Task: estimate the r2SCAN meta-GGA result for an O atom (bonded to 1 In, 1 Ga and 1 Zn; 3.12 Å from the defect) at an O vacancy holding one H (charge +1; as H on metal; the missing O was bonded to 2 In and 2 Zn; nearest metals Zn at 2.0 Å, Zn at 2.0 Å, In at 2.1 Å, Zn at 3.2 Å and Ga at 3.3 Å) in a-InGaZnO4 (cooling rate 270 K/ps) (remark: such values missed their lab check; a learned potential made the glass; includes a lasting rearrangement of the glass).
Answer: quadrupole coupling C_Q of ¹⁷O 4.72 MHz and field-gradient asymmetry η 0.27